Calculated properties

- LiNbO$_2$ [P6$_3$/mmc]: QSGW theoretical energy band gap 2.72 eV